{"formula": "Tl3(CO3)F", "sg": "P6_3/m", "xc": "r2SCAN", "mean net atomic charge of Tl from Bader analysis [e]": 0.79, "mean net atomic charge of C from Bader analysis [e]": 2.31, "mean net atomic charge of O from Bader analysis [e]": -1.29, "mean net atomic charge of F from Bader analysis [e]": -0.81}